Calculated properties

Task: estimate the r2SCAN+rVV10 result for orthorhombic niobium tetraiodide (NbI4) (Cmc2_1, No. 36).
Answer: cell volume per atom 36.4 Å³ per atom

Task: estimate the r2SCAN meta-GGA result for tetragonal intermetallic GdAuAl3 (P4/mmm, No. 123).
Answer: cell volume per atom 19.7 Å³ per atom